DFT results

According to DFT-HSE06, Li<sub>3</sub>Al (space group Fm-3m) has a density of states within about 0.2 eV of the Fermi energy of 0.356 states/eV per atom and an average Fermi velocity of 9.393 10⁵ m/s.